According to r2SCAN+rVV10, the etch step (*N)2(*NH)SiF + HF(g) + HF(g) → (*N)2SiF2···*NH2 + HF(g) (HF adding across the Si-N back bond (to *NH), with a second HF as the proton's relay) on β-Si3N4(0001) surface with 6.0 OH groups and 6.0 NH groups per nm² (1.50 nm² supercell) (remark: this method missed its lab check on barriers; a higher saddle may lie on the way; the surface is metastable, as it has a lower form) has an activation barrier (from the adsorbed state) of 0.66 eV, a transition-state energy (relative to the separated reactants) of -0.46 eV, a reverse barrier (from an intermediate) of 0.20 eV and an overall barrier (largest rise from any state to a later one, desorption included) of 1.31 eV.

According to HSE06 on r2SCAN+rVV10 geometries, La-doped polar orthorhombic Hf0.5Zr0.5O2 (Pca2₁) with La on 6.25% of cation sites and charge-compensating vacancies on 1.56% of O sites (epitaxially strained to the (001) plane of the polar phase at -3% biaxial strain, in its own lowest-energy orientation, single Hf15Zr15La2O63 SQS) (remark: not checked against measurements) has an energy relative to the polar Pca21 film of -59.7 meV per formula unit.

According to HSE06, Al on Si's site in zinc-blende GeSi (F-43m) (ordered model, charge -1) has a distance from Al to Ge (the 4 nearest Ge) of 2.44 Å and a stretching force constant between Al and Ge (the 4 nearest Ge) of 7.6 eV/Å².

At the r2SCAN+rVV10 level, the etch step (*O)SiF3 + HCOOH(g) → *OH + SiF3(OCHO)(g) (HCOOH breaking the last Si-O back bond; once the site has reacted with 2 HF) on amorphous SiO2 with 4.1 OH per nm² (at the Si that starts bonded to F at 1.56, F at 1.57, F at 1.57 and O at 1.60 Å, whose 1.60 Å bond breaks, 1.45 nm² cell) (remark: one patch of a glass that a learned potential made; one site of one small amorphous model; the surface is metastable, as it has a lower form) shows a highest occupied level of the slab (before the step, relative to vacuum) of -8.19 eV, a lowest unoccupied level of the slab (before the step, relative to vacuum) of -1.76 eV, a highest occupied level of the slab (after the step, with any gaseous product gone, relative to vacuum) of -8.10 eV and a lowest unoccupied level of the slab (after the step, with any gaseous product gone, relative to vacuum) of -1.70 eV.

At the LAK on r2SCAN geometries level, a Zn atom (neighbours O at 1.94, 1.95 and 2.00 Å; nearest metal Ga at 2.94 Å; 2.58 Å from the defect) at an O vacancy (charge +1; the missing O was bonded to 2 Ga and 2 Zn; nearest metals Ga at 2.2 Å, Ga at 2.3 Å, Zn at 2.4 Å, Zn at 2.6 Å and Ga at 3.5 Å) in non-crystalline Ga-Zn oxide of metal composition Ga:Zn = 2:1 (remark: a learned potential made the glass; this form is never the stable one in HSE06) shows a net s spin on the atom (in its PAW sphere) of 0.016 electrons, a net p spin on the atom (in its PAW sphere) of 0.022 electrons and a net d spin on the atom (in its PAW sphere) of 0.015 electrons.

According to HSE06, an O vacancy near the interface of a SiO2 layer on the polar faces of GaN (0.7 Å into the amorphous SiO2 from interface 1, the Ga face, (0001), of GaN against SiO2, at a site bonded to 2 Ga + 1 Si, Fermi level at the VBM of GaN, against O2 molecules) (remark: one site in one model; includes a wider rearrangement of the stack; not checked against measurements) has a formation energy (charge -2) of 11.84 eV.

At the r2SCAN level, a Zn atom (bonded to 4 O; to 5 O without the defect; 3.06 Å from the defect) at an O vacancy (charge +2; the missing O was bonded to 2 In and 1 Ga; nearest metals Ga at 2.4 Å, In at 2.5 Å, In at 2.5 Å, Ga at 3.0 Å and Zn at 3.1 Å) in InGaZnO4 with an amorphous structure (remark: such values missed their lab check; a learned potential made the glass) shows a quadrupole coupling C_Q of ⁶⁷Zn of 30.8 MHz and a field-gradient asymmetry η of 0.68.

According to HSE06 on r2SCAN geometries, an O atom (bonded to 2 In and 1 Zn; 2.93 Å from the defect) at an O vacancy (charge +2; the missing O was bonded to 2 In and 2 Zn; nearest metals Zn at 2.0 Å, Zn at 2.4 Å, In at 2.4 Å, In at 2.7 Å and Zn at 3.0 Å) in a-In–Ga–Zn–O with cation ratio In:Ga:Zn = 5:1:6 (remark: such values missed their lab check; a learned potential made the glass; the sign means little, as η is near 1) has a quadrupole coupling C_Q of ¹⁷O of -3.67 MHz.

According to HSE06, a Cu(i) center in baddeleyite-type HfO2 (total spin moment of 1 μB in the +2 charge state and 0 μB in the +1 charge state) (remark: one vibration describes it poorly; such values missed their lab check) has a Huang Rhys factor (charge +2, from the geometry of charge +1) of 80, an effective phonon energy (charge +2, along the +2/+1 configuration coordinate) of 21 meV, a Huang Rhys factor (charge +1, from the geometry of charge +2) of 76, an effective phonon energy (charge +1, along the +2/+1 configuration coordinate) of 16 meV and an emission width at 0 K (electron capture at charge +2) of 0.41 eV.

At the RPBE level, N solute at the 52.2° asymmetric Σ75 (3 -4 0)/(2 -11 10) boundary in NiAl (CsCl structure) (lowest-energy decoration found, 3.25 solute atoms per nm²) (remark: not checked against measurements; may depend on the cell's size) shows a segregation energy from its most stable site in bulk NiAl (negative if bound) (mean per solute atom) of -1.65 eV.

At the r2SCAN level, the (110) APB with an in-plane rigid-body translation in BeSe (F-43m) (with an in-plane translation away from the ideal structure) (remark: not checked against measurements) shows a fault energy of 643 mJ/m².

At the HSE06 on r2SCAN geometries level, an O atom (bonded to 3 In at 2.02 to 2.15 Å) in a-In–Ga–Zn–O with cation ratio In:Ga:Zn = 2:2:1 (quenched, defect-free, sample ID 8) (remark: such values missed their lab check; a learned potential made the glass) shows a quadrupole coupling C_Q of ¹⁷O of 7.39 MHz.

At the HSE06 on r2SCAN geometries level, an O atom (bonded to 1 In and 2 Ga at 1.82 to 2.20 Å) in a-In–Ga–Zn–O with cation ratio In:Ga:Zn = 10:1:1 (quenched, defect-free, sample ID 1) (remark: such values missed their lab check; a learned potential made the glass) shows a quadrupole coupling C_Q of ¹⁷O of 4.77 MHz.

At the r2SCAN-D4/SMD//B3LYP-D4 level, the aqueous cleavage of the Si-Si bond of SiH2(OH)-SiH2SiH3 (a cluster model of silicon) by HF2⁻ (3 further explicit waters, etchant at 1 mol/L, associative path) (remark: this method missed its lab check; the change with temperature is unreliable) shows a log10 of the Eyring rate per bond in s⁻¹ (80 °C, 1 mol/L of etchant) of 3.6.

According to PBEsol, C interstitial at the asymmetric Σ75 (3 -4 0)/(2 -11 10) grain boundary in bcc Mo (52.2°) (ML-potential energy ranking 118 of 140 (1 = lowest energy), solute loading 0.67 atoms per nm²) (remark: not checked against measurements) has a segregation energy from its most stable site in bulk Mo (negative if bound) of -0.21 eV.

According to r2SCAN + Boltzmann transport with a constant mean free path, V2GaC (P63/mmc) (r2SCAN structure) (remark: this method missed its lab check) has an ordinary weak-field Hall coefficient at 295 K (negative if electron-like) (field along a) of -1.86 ×10⁻¹⁰ m³/C, an ordinary weak-field Hall coefficient at 295 K (negative if electron-like) (field along c) of 0.683 ×10⁻¹⁰ m³/C and an ordinary weak-field Hall coefficient at 295 K (negative if electron-like) (averaged over directions) of -1.01 ×10⁻¹⁰ m³/C.